First-principles data

amorphous HfO2 film surface with an areal OH density of 6.7/nm², reaction O-H* + MoOF4 → O-MoOF3* + HF, simulation cell cross-section 1.19 nm² | HSE06-D3(BJ)//r2SCAN+rVV10 (remark: r2SCAN+rVV10 missed its lab check on barriers; one patch of a glass that a learned potential made; the products lie above the transition state; the saddle covers only part of the step) | transition-state energy referenced to the reactants at infinite separation: -1.50 eV
Cu2O(100) with 5.6 bridging OH/nm² (model of native copper oxide), reaction [C5H7O2]* + HfCl4 → Cl* + [C5H7O2]HfCl3* at a full inhibitor layer of acetylacetone (enol) (bound by Hacac + OH* → C5H7O2* + H2O; 2.8 per nm²), simulation cell cross-section 1.43 nm² | rev-vdW-DF2//r2SCAN+rVV10 (remark: not checked against measurements; from a constrained structure, not a true saddle) | transition-state energy referenced to the reactants at infinite separation: 0.18 eV | ΔE‡ (from the adsorbed state): 0.47 eV
bare Cu(111) surface, reaction [C4H9S]* + HfCp(NMe2)3 → NMe2* + [C4H9S]Hf(C5H5)(NMe2)2* (HfCp(NMe2)3 = (cyclopentadienyl)tris(dimethylamido)hafnium) at a full inhibitor layer of diethyl sulfide (bound by Et2S → C4H9S* + ½ H2; 2.7 per nm²), simulation cell cross-section 1.48 nm² | rev-vdW-DF2//r2SCAN+rVV10 (remark: not checked against measurements; an unconfirmed saddle) | transition-state energy referenced to the reactants at infinite separation: 1.60 eV | ΔE‡ (from the adsorbed state): 2.25 eV
bare W(110), reaction [C2H5S]* + Mo(CO)6 → [C2H5S]Mo(CO)5* + CO at a full inhibitor layer of ethanethiol (bound by EtSH → C2H5S* + ½ H2; 6.1 per nm²), less one molecule per cell,, 1.48 nm² cell | r2SCAN+rVV10 (remark: not checked against measurements; an unconfirmed saddle; other bonds change too) | transition-state energy referenced to the reactants at infinite separation: 0.08 eV | ΔE‡ (from the adsorbed state): 0.56 eV
bare Ru(0001) surface, reaction [C2H5O]* + Hf(OtBu)4 → OtBu* + [C2H5O]Hf(OtBu)3 (Hf(OtBu)4 = tetrakis(tert-butoxo)hafnium) at a full inhibitor layer of ethanol (bound by EtOH → C2H5O* + ½ H2; 5.7 per nm²), less one molecule per cell,, simulation cell cross-section 1.57 nm² | optB88-vdW//r2SCAN+rVV10 (remark: not checked against measurements; an unconfirmed saddle) | transition-state energy referenced to the reactants at infinite separation: 1.00 eV | ΔE‡ (from the adsorbed state): 2.18 eV
amorphous SiO2 film surface with an areal OH density of 4.1/nm², reaction Mo(CO)6 → Mo(CO)5* + CO at a full inhibitor layer of benzotriazole (bound by benzotriazole + OH* → C6H4N3* + H2O; 2.1 per nm²), simulation cell cross-section 1.45 nm² | HSE06-D3(BJ)//r2SCAN+rVV10 (remark: not checked against measurements; one patch of a glass that a learned potential made; the slab has a lower form) | transition-state energy referenced to the reactants at infinite separation: 0.68 eV | ΔE‡ (from the adsorbed state): 1.45 eV | shift of the transition-state energy by the inhibitor, inhibited less uninhibited surface, each at its best site: 0.42 eV | ΔEr for forming the adsorbed products from the non-interacting reactants: 0.25 eV | overall energy change of reaction from isolated reactants to isolated products: 0.49 eV
amorphous TiO2 with 4.1 OH per nm², reaction [C6H5N]H* + Ru(EtCp)2 → [C6H5N]Ru(EtCp)* + EtCpH (Ru(EtCp)2 = bis(ethylcyclopentadienyl)ruthenium) at a full inhibitor layer of aniline (bound by aniline + OH* → C6H6N* + H2O; 2.7 per nm²), 1.46 nm² cell | HSE06-D3(BJ)//r2SCAN+rVV10 (remark: not checked against measurements; an unconfirmed saddle; one patch of a glass that a learned potential made) | transition-state energy referenced to the reactants at infinite separation: 1.59 eV | ΔE‡ (from the adsorbed state): 2.81 eV
amorphous Al2O3 film surface with an areal OH density of 7.2/nm², reaction [C2H3O2]* + MoO2Cl2 → Cl* + [C2H3O2]MoO2Cl* at a full inhibitor layer of acetic acid (bound by AcOH + OH* → C2H3O2* + H2O; 5.4 per nm²), less one molecule per cell,, simulation cell cross-section 1.11 nm² | optB88-vdW//r2SCAN+rVV10 (remark: not checked against measurements; one patch of a glass that a learned potential made; the reference layer relaxed to a lower form; the slab has a lower form) | transition-state energy referenced to the reactants at infinite separation: 0.25 eV | ΔE‡ (from the adsorbed state): 1.39 eV | ΔEr for forming the adsorbed products from the non-interacting reactants: -0.14 eV